{"compound": "BaRu2O8", "space_group": "No. 12", "method": "GGA-PBEsol", "N(E) within ~0.4 eV of E_F [states/eV per atom]": 0.622, "near-E_F spin polarization [%]": 40.08, "shear modulus (VRH average) [GPa]": 10.11, "VRH-averaged elastic modulus E [GPa]": 27.00, "largest local magnetic moment (spin contribution) [Bohr magnetons]": 0.409, "ν_H": 0.335}
{"compound": "CdInGaGeN4", "space_group": "No. 82", "method": "MACE-MPA-0+D3(BJ) (machine-learned potential)", "S-wave velocity of the polycrystalline material [km/s]": 3.098, "Θ_D (elastic) [K]": 435.4}